Computed values

* GeSiTe₃ (space group P2₁/c): r²SCAN+rVV10 volume per atom 32.2 Å³/atom
* Hg₂SeS(110) slab (space group P4̄m2): DFT-r2SCAN surface energy γ 0.15 J/m2